Ag (100) on AgInTe2 (001)
functional: r2SCAN+rVV10
shortest interatomic distance across the interface: 2.74 Å
interfacial dipole shift: -1.21 eV

interface between Al0.6Sn0.4O1.24N0.31 and GaN
functional: r2SCAN with hybrid band edges
remark: a learned potential made the glass
valence-edge offset (barrier for holes): 0.316 eV

Nb3Pt (100) on B6O (01-12)
functional: r2SCAN+rVV10
shortest interatomic distance across the interface: 2.12 Å
interfacial dipole shift: -0.0652 eV

Pnma NdGaO3(110) on P63mc ZnO(10-10)
functional: r2SCAN+rVV10 with HSE06 band edges
remark: 4f levels left out
Ev(NdGaO3) - Ev(ZnO): -0.846 eV
Ec(NdGaO3) - Ec(ZnO): 2.31 eV